DFT results

According to RPBE, ZrBaSb6 in C2/m ((001) plane strained biaxially by -1.2%) has a near-Fermi-level density of states (DOS, window half-width ≈ 0.2 eV) of 0.297 states/eV per atom.

According to MACE-MPA-0 (machine-learned potential), Sc4ZnMgO8 in F-43m has a bulk elastic modulus of 149 GPa.

At the DFT (PBE) level, cobalt monoaluminide in R-3m (alternating spin-up and spin-down (11-20) planes) shows a volume per atom of 12 Å^3/atom.

According to MACE-MPA-0 (machine-learned potential), VHf2NbO8 in Cmm2 has a bulk elastic modulus of 190 GPa.

At the DFT (PBE) level, MnPtNiIn in F-43m shows a near-Fermi-level density of states (DOS, window half-width ≈ 0.2 eV) of 0.590 states/eV per atom, an average vF of 5.403 10⁵ m/s, a spin polarization near the Fermi level of -29.34 % and a maximum atom-resolved spin moment of 3.691 μ_B.

According to r2SCAN meta-GGA, Au3KS2 in C2/m has a formation enthalpy of -0.4 eV atom⁻¹.

At the GFN1-xTB (tight binding) level, Al5GaAs6 in Pmm2 (+2% uniaxial strain parallel to [010]) shows an E_strain of 2.003 meV/atom and a uniaxial stress (+ tensile, − compressive) of 1.428 GPa.

At the rSCAN level, an atomically thin sheet of GaInS2 (keeping the InGaSe2 lattice) (remark: doubtful) shows an EA of 4.7 eV.

At the DFT (PBE) level, MnSr2O3 in Immm shows a near-Fermi-level density of states (DOS, window half-width ≈ 0.2 eV) of 0.155 states/eV per atom, a spin polarization near the Fermi level of -16.17 % and a maximum atom-resolved spin moment of 3.254 μ_B.

According to DFT (PBEsol), NiTiSi4 in P2/c (at p = 2.5 GPa) has a near-Fermi-level density of states (DOS, window half-width ≈ 0.4 eV) of 0.345 states/eV per atom.

According to PBE+D3(BJ), MoNbSSe3 in P3m1 has a (ρλ)_c of 224.3 10⁻¹⁶ Ω m².

At the DFT (PBEsol) level, RuMo2N3 in Cmc2_1 shows a formation enthalpy of -0.3 eV atom⁻¹.

According to DFT (PBEsol), NiCoRuSi6 in I4mm has a volume per atom of 13 Å^3/atom.

According to PBE+D3, SnZnAg6 in Pmm2 (remark: doubtful: it includes the strain energy of another functional's geometry) has a formation enthalpy of -0.1 eV atom⁻¹.

According to DFT (PBE), Mg2Zn3O5 in R3m (-2% uniaxial strain along [0001]) has an electron band mass of 0.23 m_e.

At the DFT (PBE) level, Nb2CGe in R-3m shows a volume per atom of 15 Å^3/atom.